Mg2ZnCd3Se2Te4 [C2] | LDA (remark: doubtful: it includes the strain energy of another functional's geometry) | enthalpy of mixing ΔH_mix from the Imm2 end members MgZn2SeTe2 and MgCd2SeTe2 1.348 meV per atom